DFT results

With r²SCAN, we obtain for Ca3ThZr2N6 (C2/m, no. 12) an E above hull of 43 meV per atom, a cohesive energy (E_coh) of 6.04 eV/atom, a theoretical density of 5.93 g/cc and a DFT+SOC formation energy of -1.684 eV/atom. With r²SCAN, we obtain for CuRhTeO6 (P-31c, no. 163) a dNN(Te–O) of 1.95 angstrom, a dNN(Rh–O) of 1.99 angstrom and a dNN(Cu–O) of 2.10 angstrom. With r²SCAN, we obtain for Mg2InPaO6 (R3, no. 146) a me* (DOS) of 24 mₑ, an effective density of states in the conduction band at room temperature of 2.9e+21 cm⁻³, an energy difference between the first and second conduction bands of 0.33 eV, an effective hole mass of 1.9 mₑ, a m*_DOS,h of 4.8 mₑ and a hole effective density of states (Nv) at room temperature of 2.6e+20 cm⁻³. Calculations on Hf3ZrN (Cm, no. 8) with r²SCAN yield an average Bader volume of Hf of 20.6 Å3, an average Bader volume of Zr of 21.0 Å3 and an average Bader volume of N of 11.3 Å3. Calculations on Ca2Pt4Zn3Ga (P-4m2) with r²SCAN yield an ε1 at 633 nm of -11 and an imaginary part of the dielectric function at 633 nm of 18. Calculations on Y2CrB6 (Pbam) with r²SCAN yield an average Bader volume of Y of 12.6 Å3, an average Bader volume of Cr of 10.4 Å3 and an average Bader volume of B of 10.0 Å3. Calculations on RuCu2Zn5 (I4/mmm, no. 139) with r²SCAN yield a dNN(Cu–Zn) of 2.52 angstrom, a dNN(Ru–Zn) of 2.66 angstrom and a nearest-neighbour Zn–Zn distance of 2.66 angstrom. Calculations on Ni5Ga2Ge (I4/mmm) with r²SCAN yield a DOS(EF) of 0.42 per eV per atom. Calculations on Rb6O2BrCl (Cmmm, no. 65) with r2SCAN+rVV10 shifted to the HSE06 gap yield a long-wavelength limit of the optical refractive index n∞ of 1.66, an ε∞ of 2.76, a refractive index at 589 nm of 1.73, a Δn (long-wavelength limit) of 0.016, a birefringence at 589 nm of 0.020 and a direct optical absorption onset E_onset at 1 μm⁻¹ of 1.92 eV. With r²SCAN, we obtain for NbMo2Ge6 (C222, no. 21) an average Bader volume of Nb of 14.1 Å3, an average Bader volume of Mo of 15.3 Å3 and an average Bader volume of Ge of 15.7 Å3. Calculations on BaSnTeO6 (P-31c) with r²SCAN yield a mean atomic volume of 15.9 Å3/atom. With r²SCAN, we obtain for Ca2Au3In4Si2 (Cmmm, no. 65) a mean atomic volume of 22.8 Å3/atom. With r²SCAN, we obtain for Sr2PdGe3 (Fmmm, no. 69) a mean atomic volume of 24.5 Å3/atom. Calculations on NaTaN2 (R-3m, no. 166) with r2SCAN + SOC yield a spin-orbit-induced spin splitting in the valence band of 0.00 meV, a spin-splitting parameter α of the valence band of 0.00 eV Å, a magnitude of the conduction-band spin splitting of 0.00 meV and a k-linear conduction-band spin-splitting coefficient of 0.00 eV Å. Calculations on MnSn2TaO8 (Cmmm, no. 65) with r2SCAN+U yield a computed logarithmic volume derivative of the minimum direct bandgap of -3.71 eV, a d ln M/d ln V of 0.22 and a modulus of hydrostatic compression of 216 GPa. With r²SCAN, we obtain for K2O2 (Immm, no. 71) a hole effective mass along b of 4.2 mₑ, a hole effective mass along a of 4.9 mₑ and an effective mass of holes in the c direction of 8.5 mₑ.